Crystal & System & Theory & Remark & Highest filled level relative to the polar Pca21 film's (aligned at the anions) [eV] & Lowest empty level relative to the polar Pca21 film's (aligned at the anions) [eV] \\
\hline
vacancy-compensated Lu-doped HfO$_{2}$ in the antipolar Pbca structure, 6.25% Lu on cation sites, 1.56% V_O on O sites & epitaxially strained to the (001) plane of the polar phase at -2% biaxial strain, in its own lowest-energy orientation, single Hf$_{30}$Lu$_{2}$O$_{63}$ SQS & HSE06 on r2SCAN+rVV10 geometries & not checked against measurements & -0.16 & -0.01 \\
vacancy-compensated Sc-doped Hf$_{0.5}$Zr$_{0.5}$O$_{2}$ in the antipolar Pbca structure, 12.5% Sc on cation sites, 3.12% V_O on O sites & epitaxially strained to the (111) plane of the polar phase at -2% biaxial strain, in its own lowest-energy orientation, single Hf$_{14}$Zr$_{14}$Sc$_{4}$O$_{62}$ SQS & HSE06 on r2SCAN+rVV10 geometries & not checked against measurements; the polar phase is strongly distorted & -0.15 & -0.26 \\
vacancy-compensated La-doped HfO$_{2}$ in the antipolar Pbca structure, 6.25% La on cation sites, 1.56% V_O on O sites & epitaxially strained to the (111) plane of the polar phase at +1% biaxial strain, in its own lowest-energy orientation, single Hf$_{30}$La$_{2}$O$_{63}$ SQS & HSE06 on r2SCAN+rVV10 geometries & not checked against measurements & -0.05 & 0.19 \\